When the etch step H(g) → H (on the site's neighbour Ge), with the surface's Ge-Ge parted (the first reaction of H• near the Ge-Ge back bond of (*Ge)3GeF) on (111) surface of germanium with every outermost atom terminated by a single fluorine atom (computational cell spanning 1.25 nm² in the surface plane) is calculated with r²SCAN+rVV10 (remark: a state is metallic, and so sensitive to the k-mesh; a structure isn't fully relaxed), the zero-point energy difference, product minus isolated reactants is 0.18 eV. When the reaction AlCl3* → AlCl2* + Cl* on Al-terminated Al3Ta(110) precovered with 5.7 I per nm² (1.4 nm² cell) is calculated with harmonic transition-state theory on rev-vdW-DF2 (remark: this method missed its lab check on clean surfaces' barriers; any barrier to entering the layer is left out; may be too fast, as any rise to the separated fragments isn't counted), the log10 of the probability of reaction per impinging gas molecule at 300 °C, provided the layer does not block it is -0.4. We ran r2SCAN on a single O atom inserted into amorphous Cu50Ta50 (in one cell, at the highest saddle of the easiest endless path, with nearby atoms Ta 1.98, Cu 2.02, Ta 2.06, Ta 2.18, Ta 2.46 Å away) (remark: a learned potential made the glass; no mode is imaginary here, as the unstable one also moves the host) and found that its vibration frequency of the softest of the three oxygen modes in a static host is 145 1/cm, its median of the three oxygen vibration frequencies in the frozen-host approximation is 411 1/cm and its wavenumber of the highest of three localised oxygen modes in a rigid host is 581 1/cm. We ran r²SCAN ΔSCF on r²SCAN+rVV10 geometries on a surface As atom (bonded to 3 Ga, and to Si of the adsorbate; 0.3 Å below the adsorbate-free surface's top heavy atom) beside the adsorbed product of the step Si2Cl6 → SiCl3* + SiCl3* (SiCl3 = trichlorosilyl) on bare, unpassivated (110) GaAs (at a coverage of 0.74/nm²) (remark: its lab check passed, but had no case like this; the product may have lower forms) and found that its As 3d5/2 relative binding energy (substrate line set to zero) is 0.74 eV, its As 3d5/2 initial-state shift vs. the substrate line is 0.54 eV and its final-state relaxation term in BE(As 3d5/2) − BE(substrate As 3d5/2) is 0.20 eV. When Li at an Ti site in a-TiB2 (site average) is calculated with RPBE on r²SCAN geometries (remark: not checked against measurements; a learned potential made the glass; sites were chosen for an easy hop of the host's atom), the impurity–vacancy binding energy with a neighboring V_Ti (positive values mean attraction) is 0.00 eV. We ran r²SCAN+rVV10 on interstitial Mn in monoclinic As2Se3 (P21/c) (remark: this charge state isn't settled) and found that its nearest-neighbor Mn-Se distance (charge state 0) is 2.36 Å. We ran r²SCAN on r²SCAN+rVV10 geometries on a surface Ga atom (bonded to 5 O; 1.7 Å below the adsorbate-free surface's top heavy atom) beside reacted SiF4 (split into F3Si (on Ga and O) and F (on Ga)) on bare β-Ga2O3(010) (coverage 0.73 per nm²) (remark: the surface is metastable, as it has a lower form; other products may be lower) and found that its Ga Bader charge (ground state) is 1.95 e and its Bader charge on core-ionised Ga, counting the hole's positive charge is 2.32 e. We ran r²SCAN ΔSCF on r²SCAN+rVV10 geometries on a C atom (bonded to H, 2 C and Mg; C-C 1.42 Å, C-Mg 2.33 Å; one of 5 alike) of intact adsorbed MgCp2 on dried a-SiO2 with strained, exposed Si atoms and 1.4 free OH groups per nm² (at a coverage of 0.69/nm²) (remark: its lab check passed, but had no case like this; one small patch, and a learned potential made the glass; the surface is metastable, as it has a lower form; partly dissociated, with a bond stretched by over 18%; at best metastable, as a reacted form is lower) and found that its C 1s core-level binding energy (CLBE, from the surface's pre-adsorption vacuum level, aligned to one measured peak) is 290.28 eV. When the cleavage of the Zr–O bond by H2O2 (O–O bond retained) in water for the Zr(OH)2F-OZr(OH)3 cluster model of ZrO2 (3 additional explicit water molecules, 1 M etchant, pathway in which the metal first binds the incoming group) is calculated with ωB97M-V/C-PCM//B3LYP-D4 (remark: this method missed its lab check; in ωB97M-V/SMD it lies below a neighboring minimum, so is no barrier from that side; includes the metal's uptake of water; the metal may hold too few waters; forms with a further bridge, which can be much lower, were left out), the G_rel of the 3rd TS (H transfer, T = 25 °C, zero at separated reactants) is -142.7 kJ mol⁻¹. We ran r²SCAN+rVV10//rev-vdW-DF2 on the reaction Al(EtCp)(CH3)* → Al(CH3)* + (EtCp)* on Al-terminated Ni2Al3(10-11) (remark: the same calculation in rev-vdW-DF2 missed its lab check; an adsorbate's ring lies on the surface, and has nearly left its metal) and found that its E_TS − E_IS, with the adsorbed reactant as initial state is 0.21 eV. When gaseous GaMe2(NH3) (name: amminedimethylgallium) is calculated with G0W0@ωB97X-D3(BJ)//ωB97X-D3(BJ) (remark: not checked against measurements), the vertical ionization energy from occupied level 7 (counted from the HOMO, degenerate levels as one) is 13.4 eV, the vertical ionization energy from occupied level 8 (counted from the HOMO, degenerate levels as one) is 14.3 eV, the vertical ionization energy from occupied level 9 (counted from the HOMO, degenerate levels as one) is 18.1 eV, the vertical ionization energy from occupied level 10 (counted from the HOMO, degenerate levels as one) is 21.2 eV, the vertical ionization energy from occupied level 11 (counted from the HOMO, degenerate levels as one) is 24.4 eV and the vertical ionization energy from occupied level 12 (counted from the HOMO, degenerate levels as one) is 29.2 eV. We ran HSE06 on r²SCAN geometries on an O atom (bonded to 1 In and 2 Ga; 3.72 Å from the defect) at interstitial H (charge -1; as a hydroxyl; nearest metals Ga at 2.5 Å, Ga at 2.6 Å, Ga at 2.8 Å, Ga at 3.0 Å and Ga at 3.2 Å) in amorphous In-Ga oxide (In:Ga = 1:5) (remark: such values missed their lab check; a learned potential made the glass; metals trap two of the electrons, and in HSE06 such forms are almost never as stable as charge +1; includes a lasting rearrangement of the glass) and found that its ¹⁷O quadrupole coupling C_Q (eQV_zz/h) is 5.86 MHz.